DFT results

Q: What does HSE06 on r²SCAN geometries give for a Ga atom (bonded to 4 O at 1.81 to 1.87 Å) (the highest in coupling of 3 such) in non-crystalline In–Ga–Zn oxide with [In]:[Ga]:[Zn] = 2:3:1 (defect-free quenched configuration #7) (remark: such values missed their lab check; a learned potential made the glass)?
A: The ⁷¹Ga C_Q is 15.3 MHz.

Q: What does HSE06+D3(BJ)//r²SCAN+rVV10 give for a 2-atom W cluster on bare Si0.5Ge0.5(100), with buckled dimers (p(2×2)) (lowest form found, including any reaction with the surface) (remark: the same calculation in r2SCAN+rVV10 missed its lab check; it reacts with the surface, and a lower structure may well be missing)?
A: The E_bind per atom, free-atom reference (positive = stable) is 5.80 eV.

Q: What does RPBE//rev-vdW-DF2 give for the reaction Rh(MeCp)(chd)* + O* → Rh(MeCp)* + cyclo[CH(O)CH2CH2CHCHCH]* on Rh(111) (chd: 1,3-cyclohexadiene) (remark: this method puts whole depositions too far uphill)?
A: The reaction energy at infinite separation of the adsorbed species is -1.27 eV.

Task: estimate the DFT (PBEsol) result for the perovskite modification of KNbO3 (equilibrium R3m lattice, pseudocubic axes a, b, c from shortest to longest) (remark: the same calculation in r2SCAN+rVV10 missed its lab check; the cell is polar, so this may be a frozen ferroelectric's response; one mode may be slightly unstable).
Answer: fraction of the b-axis ionic permittivity due to the soft mode 0.72 and c-axis soft-mode contribution normalized to the c-axis ionic dielectric constant 0.72

Task: estimate the PBEsol (partly with r²SCAN force constants) + T-matrix and Boltzmann transport result for manganese at the gallium position (MnGa) in β-gallia (C2/m, no. 12) (octahedral Ga site, charge state +1, 3 unpaired electrons, no free-carrier scattering, 1×10²⁰ cm⁻³) (remark: the same calculation in r2SCAN missed its lab check on dopants that give free carriers; the defect's scattering is probably a little low; leaves out scattering by the defect's spin or reorientation).
Answer: mode-averaged phonon-defect scattering rate at 1.5 THz with only the interatomic force constants (IFCs) perturbed 0.46 ns⁻¹, mode-averaged phonon-defect scattering rate at 2 THz with only the interatomic force constants (IFCs) perturbed 2.1 ns⁻¹, mode-averaged phonon-defect scattering rate at 3 THz with only the interatomic force constants (IFCs) perturbed 8.2 ns⁻¹, mode-averaged phonon-defect scattering rate at 4 THz with only the interatomic force constants (IFCs) perturbed 26 ns⁻¹ and mode-averaged phonon-defect scattering rate at 6 THz with only the interatomic force constants (IFCs) perturbed 36 ns⁻¹

Task: estimate the DFT (r2SCAN) result for a Ga atom (bonded to 4 O at 1.81 to 1.91 Å) in amorphous In-Ga oxide (In:Ga = 3:1) (defect-free, quenched sample 6) (remark: such values missed their lab check; a learned potential made the glass).
Answer: ⁷¹Ga C_Q -24.5 MHz and EFG tensor asymmetry 0.64

Task: estimate the DFT (r2SCAN) result for a Si dangling bond (backed by two N and one O) with Sb in place of the Si near the interface of Si4O5N2 on Si(001) (4.1 Å into the amorphous Si4O5N2 from interface 1) (remark: one site in one model; not checked against measurements).
Answer: passivation reaction energy (negative if exothermic) exchanging atoms with rhombohedral Sb and Si (Fermi level at mid-gap of Si) 2.52 eV

Q: What does ωB97M-V/SMD//B3LYP-D4 give for the aqueous cleavage of the Si-Si bond of Si(SiH3)F2-SiH3 (a cluster model of silicon) by F⁻ (2 further explicit waters, etchant at 1 mol/L, associative path) (remark: this method missed its lab check)?
A: The electronic energy of the exit-channel complex relative to the separated-reactant asymptote is -200.7 kJ mol⁻¹.

Q: What does r²SCAN+rVV10//rev-vdW-DF2 give for the reaction SiH3CH3* → SiH2CH3* + H* on Si-terminated tetragonal MoSi2(112) precovered with 16.9 F per nm² (1.24 nm² cell) (remark: the same calculation in rev-vdW-DF2 missed its lab check on clean surfaces' barriers; the layer has a lower arrangement that the search missed; the surface itself rearranges; the layer rearranges into a higher form than its reference, and a lower one may exist; may include a further rebuilding of the surface; only an estimate, as no saddle converged; it binds differently on the clean surface)?
A: The TS energy shift, covered minus clean surface, gas-referenced is 1.18 eV.

Q: What does optB88-vdW//rev-vdW-DF2 give for Ta(CH3OH)(CH3O)4N on N-terminated ε-TaN(10-11) (remark: the same calculation in rev-vdW-DF2 missed its lab check; some starts fell apart, so it may be short-lived)?
A: The reaction energy of formation from solid tantalum and the gases CH4, H2O, NH3 and H2 is -3.40 eV.

Q: What does one-shot HSE06 on r²SCAN+rVV10 orbitals and geometries give for a free-standing (210) film of 8 cation layers cut from antipolar orthorhombic (Pbca) Hf0.5Zr0.5O2 (indexed on a 10.0 × 5.2 × 5.1 Å cell, Hf and Zr in alternate planes, with 3 H2O taken up on each face per 73 Å² cell) (remark: this method missed its lab check; sensitive to the arrangement of H; the k-mesh can miss a band edge)?
A: The bulk-referenced IP of the surface with the higher vacuum energy is 7.46 eV and the bulk-based ionization potential (IP) of the surface with lower E_vac is 7.39 eV.

Q: What does HSE06 on r²SCAN geometries give for a Ga atom (bonded to 4 O; 2.71 Å from the defect) at interstitial H (charge +1; as a hydroxyl; nearest metals Ga at 2.4 Å, Zn at 2.4 Å, Ga at 2.7 Å, Ga at 2.7 Å and Zn at 2.9 Å) in gallium zinc oxide (amorphous, 1 Ga per 1 Zn) (remark: such values missed their lab check; a learned potential made the glass; includes a lasting rearrangement of the glass)?
A: The ⁷¹Ga C_Q is 14.0 MHz.

Q: What does DFT (r2SCAN) give for the oxygen–vacancy complex (O_i–V_Nb) in Al3Nb (niobium trialuminide) (I4/mmm, no. 139) (Strukturbericht D0_22) (remark: not checked against measurements)?
A: The formation energy above that of the most favorable O site, at the Al-rich extreme where the formation energy of a native defect falls to zero is 0.00 eV, the formation energy above that of the most favorable O site, at the Nb-rich extreme where the formation energy of a native defect falls to zero is 1.33 eV and the formation energy relative to the most stable O site, at the midpoint of the chemical potential range is 0.00 eV.

Task: estimate the r²SCAN+rVV10 result for a Cl atom (bonded to Mo, and to Al of the surface; one of 4 alike) of intact adsorbed MoCl5 on bare Al(111) (coverage 0.91 per nm²) (remark: may be in another magnetic state).
Answer: chlorine–molybdenum bond length 2.50 Å, Cl–Al bond length to the surface 2.34 Å and perpendicular height above the outermost heavy atom of the adsorbate-free substrate 2.6 Å

Q: What does hybrid DFT (HSE06) give for S-decorated O vacancy near the interface of amorphous HfO2 on amorphous SiO2 (0.3 Å into the a-HfO2 from interface 1) (remark: one site in one model; a metastable level; the passivant doesn't stay bonded at the defect; includes a wider rearrangement of the stack; an unsure charge correction; this method missed its lab check)?
A: The ε(+6/+5) − E_VBM, a-HfO2 is 3.35 eV and the ε(+5/+4) − E_VBM, a-HfO2 is 1.55 eV.

Task: estimate the r²SCAN ΔSCF on r²SCAN+rVV10 geometries result for an F atom (bonded to C; F-C 1.36 Å) of intact adsorbed hexafluorobutadiene on clean m-ZrO2(-111) (θ = 0.75 nm⁻²) (remark: not checked against measurements; at best metastable, as a reacted form is lower).
Answer: ΔBE(F 1s) vs. F bonded to C at 1.31 Å in C4F6(g) -3.00 eV, initial-state part of the F 1s shift (relative to F bonded to C in gaseous C4F6, 1.31 Å from its heavy neighbour) -1.63 eV and final-state (screening) part of the F 1s shift (relative to F bonded to C in gaseous C4F6, 1.31 Å from its heavy neighbour) -1.37 eV

Q: What does r²SCAN+rVV10 give for the reaction Si-CH3 + HBr → Si-Br + CH4 of one molecule with one Si-CH3 bond in organosilicate glass (SiCOH) with one methyl group to each Si (modelled as Si22C22O33H66) (at one 1.84 Å bond picked for a low transition state, with the attacked Si bonded to 3 O and 1 C, and the leaving C to 3 H and 1 Si at angles of 111°, 111° and 112° to the bond, at the transition state) (remark: the glass is a bond-switching model)?
A: The wavenumber of the imaginary mode with the remaining glass immobilised is 86 cm^-1, the Si(attacked)–C(leaving) distance is 2.32 Å, the distance between the attacked Si and the Br of the molecule is 2.94 Å, the distance d(Br–H) between the molecule's Br and the H being transferred is 2.21 Å and the leaving C–transferred H separation is 1.16 Å.

Task: estimate the LC-ωPBE-D3(BJ)/SMD//B3LYP-D4 with no outer waters and a literature proton hydration energy result for the aqueous equilibrium [Y(C2O4)(H2O)7]⁺ ⇌ [Y(C2O4)(OH)(H2O)5] + H2O + H⁺ (ligand, in any protonation state: oxalate) (remark: the same calculation in ωB97M-V/SMD missed its lab check; the method's mean absolute error on like measurements is 4.1 log units).
Answer: ionisation constant pKa at 25 °C 7.7

Q: What does RPBE//r²SCAN+rVV10 give for the reaction OH* + H* → H2O(g) (recombinative desorption) at two neighbouring top atoms (In-OH and In-H) on H/InN(0001), with the reaction site excluded from the H coverage (three out of four top-layer atoms carry H, 1.30 nm² simulation cell) (remark: r2SCAN+rVV10 missed its lab check on barriers; a structure isn't fully relaxed; its electronic state is in doubt; the surface rearranged as it relaxed)?
A: The energy barrier of the reverse surface reaction, from adsorbed products is 0.82 eV.

Q: What does r²SCAN+rVV10 give for a surface O atom (bonded to 2 H; donating an H bond to Cl, donating an H bond to O; 0.4 Å below the adsorbate-free surface's top heavy atom) beside reacted HCl (split into Cl (on Ge) and H2O (with OH from the slab, with no bond to the surface)) on (2×1)-reconstructed Ge(100) surface with one Ge–OH and one Ge–H per dimer, all Ge–OH on the same side of the row (θ = 0.78 nm⁻²) (remark: other products may be lower)?
A: The oxygen–hydrogen bond length is 0.97 Å, the d(H···O) of the donated H-bond is 1.88 Å and the d(H···Cl) of the donated H-bond is 2.45 Å.

Task: estimate the HSE06-D3(BJ)//r²SCAN+rVV10 result for the etch step (*Si)3SiCl + Br2(g) → (*Si)2SiBrCl + *SiBr (Br2 breaking the Si-Si back bond) on Si(111), with one Cl on each top Si atom (1.15 nm² cell) (remark: not checked against measurements).
Answer: ΔE_ads before reaction (negative if bound) -0.25 eV

Q: What does DFT (r2SCAN) give for an In atom (with a share of the trapped electrons; neighbours O at 2.07, 2.19, 2.24 and 2.32 Å; nearest metal Ga at 2.61 Å; 3.93 Å from the defect) at interstitial H (charge -1; as a hydroxyl; nearest metals Ga at 2.3 Å, Ga at 2.4 Å, Ga at 2.6 Å, Ga at 2.7 Å and Ga at 2.8 Å) in non-crystalline In–Ga–Zn oxide with [In]:[Ga]:[Zn] = 1:4:1 (remark: such values missed their lab check, which had only other elements; a learned potential made the glass; metals trap two of the electrons, and in HSE06 such forms are almost never as stable as charge +1; includes a lasting rearrangement of the glass)?
A: The ¹¹⁵In quadrupolar coupling constant C_Q is 219 MHz and the EFG tensor asymmetry is 0.81.

Q: What does r²SCAN+rVV10 give for La-substituted Pbca ZrO2 (antipolar orthorhombic), La/(all cations) = 12.5%, compensating O vacancy site fraction = 3.12% (in-plane cell vectors of the polar phase's (001) plane scaled by 0% biaxial strain, own orientation of lowest energy, one special quasi-random Zr28La4O62 cell) (remark: not checked against measurements; the polar phase is strongly distorted)?
A: The energy above the polar Pca2_1 film is 0.9 meV per formula unit.

Q: What does HSE06 on r²SCAN geometries give for an In atom (bonded to 6 O; 3.92 Å from the defect) at an O vacancy holding two H (charge 0; as two H on metals; the missing O was bonded to 3 In; nearest metals In at 1.8 Å, In at 2.2 Å, In at 2.3 Å, In at 3.1 Å and In at 3.3 Å) in indium zinc oxide (amorphous, 5 In per 1 Zn) (remark: such values missed their lab check, which had only other elements; a learned potential made the glass; includes a lasting rearrangement of the glass)?
A: The ¹¹⁵In quadrupolar coupling constant C_Q is 86 MHz.

Q: What does hybrid DFT (HSE06) give for the indium–vacancy complex (InGa–VN) in wurtzite gallium(III) nitride (charge 0, spin 1/2, about Cs symmetry, nucleus: N with 4 Ga at 1.94 to 1.95 Å, 5.05 Å from the atom with the most spin, mean of 2 alike)?
A: The ¹⁴N isotropic hyperfine coupling constant is 21.1 MHz, the ¹⁴N anisotropic hyperfine constant b (A∥ = a + 2b) is 1.88 MHz, the e²Qq/h (¹⁴N) is 0.19 MHz, the asymmetry parameter of the electric-field-gradient (EFG) tensor is 0.27, the Voronoi spin population of the atom is 0.043 electrons and the s contribution to the site's PAW-sphere spin magnetisation is 0.007 electrons.

Q: What does harmonic transition-state theory on rev-vdW-DF2 give for the reaction AlHF* → AlF* + H* on Al-terminated Ni2Al3(10-11) (remark: this method missed its lab check on barriers)?
A: The log10(k1/s⁻¹), forward step, T = 200 °C is 9.0, the log10(k1/s⁻¹), forward step, T = 300 °C is 9.7, the log10(k1/s⁻¹), forward step, T = 400 °C is 10.2 and the base-10 logarithm of the per-site reverse rate constant in s⁻¹ at 300 °C and unit coverages is 7.9.

Q: What does DFT (r2SCAN) give for an O atom (bonded to 1 In and 2 Ga; 3.66 Å from the defect) at interstitial H (charge +1; as a hydroxyl; nearest metals Ga at 2.3 Å, Ga at 2.6 Å, Ga at 2.8 Å, Ga at 2.8 Å and Ga at 2.8 Å) in indium gallium oxide (amorphous, 1 In per 5 Ga) (remark: not checked against measurements; a learned potential made the glass; without the cell's charged background, about 0.2 eV higher per unit of positive charge; with the core hole its sign may differ)?
A: The O 1s binding energy shift in the initial-state approximation, relative to the O mean in the pristine film is 0.55 eV and the O 1s binding energy shift in the initial-state approximation, relative to the same atom without the defect is 0.39 eV.

Task: estimate the HSE06 ΔSCF on r²SCAN geometries result for the O atom (of those within 4 Å) whose 1s level changes most at interstitial H (charge -1) in amorphous In2O3 (remark: not checked against measurements; a learned potential made the glass; some sites aren't minima in HSE06; some sites include a lasting rearrangement of the glass; most sites probably have a lower form).
Answer: 1σ spread of the O 1s core-level binding-energy shift over 28 sites 0.30 eV

Q: What does DFT (r2SCAN) give for cadmium at the aluminum position (CdAl) in AlTa2C (P63/mmc, no. 194)?
A: The local magnetic moment on Cd is 0 μB, the relaxation volume is 4.8 Å³, the minimum Cd-Ta distance is 2.89 Å and the minimum Cd-Al distance is 3.07 Å.

Q: What does DFT (PBEsol) give for the band of the O-H stretch of hydrogen-bonded OH bonded to two Al and Zn (the lower in wavenumber of 2 such; one mode per cell) at the reacting site after the step O-SiMe3* + ZnEt2 → O-ZnEt* + SiMe3Et (earlier: SiMe3(NMe2) binds at O-H and loses NMe2 as HNMe2) on α-Al2O3(0001) (hydroxylated, bridging OH: 15.3 nm⁻²) (A_cell = 1.4 nm²) (remark: not checked against measurements; another conformer than in r2SCAN+rVV10; the product may have lower forms; rough, from few k-points)?
A: The IR intensity per cell summed over both in-plane directions is 830 km/mol.

Q: What does DFT (r2SCAN) give for InAs (indium(III) arsenide) (F-43m, no. 216) (stretched along [111] with all other stress components relaxed to a constant 8 GPa hydrostatic pressure, stress and strain in excess of their hydrostatic values)?
A: The length of the most stretched In–As bond at 12.5% tensile strain is 2.697 Å, the length of the most stretched In–As bond at 15% tensile strain is 2.742 Å, the length of the most stretched In–As bond at 17.5% tensile strain is 2.794 Å, the length of the most stretched In–As bond at 20% tensile strain is 2.849 Å, the length of the most stretched In–As bond at 22.5% tensile strain is 2.902 Å and the length of the most stretched In–As bond at 25% tensile strain is 2.936 Å.

Task: estimate the HSE06 on r²SCAN+rVV10 geometries result for Be and Ge co-doped wurtzite GaN (4.17% and 4.17% of cation sites, respectively) (0 GPa, one Ga44Be2Ge2N48 quasirandom supercell, spatially uniform +P to −P switching through P6_3/mmc).
Answer: calculated bandgap energy (at the transition state) 2.7 eV